Within r2SCAN meta-GGA, an O atom (bonded to 2 In and 2 Zn; to 2 In and 1 Zn without the defect; 3.18 Å from the defect) at interstitial H (charge +1; as a hydroxyl; nearest metals Zn at 2.3 Å, Zn at 2.3 Å, Zn at 2.5 Å, In at 2.6 Å and Ga at 2.9 Å) in amorphous-phase InGaZnO<sub>4</sub> (remark: such values missed their lab check; a learned potential made the glass) is found to have a NQCC C_Q for ¹⁷O of 3.00 MHz and a quadrupole asymmetry parameter η of 0.39.